DFT results

DFT-r2SCAN run on Ni2CoFe2 [R-3m, No. 166], (10-11) surface plane, film 6.4 angstroms in thickness finished: average nearest-neighbor distance = 2.375 Å, slab thickness between the outermost nuclei = 5.068 Å, closest atom–atom distance = 2.362 Å
DFT-r2SCAN run on VRb2As2 [Ibam, No. 72], Ta_V, 1/6 substitution finished: net magnetic moment of the simulation cell (spin only) = 6 Bohr magnetons, largest atomic spin magnetic moment = 1.627 Bohr magnetons